B19 PtMo, uniaxial strain ε = +0.5% along [100]
functional: revTPSS
theoretical bandgap energy: 0.00 eV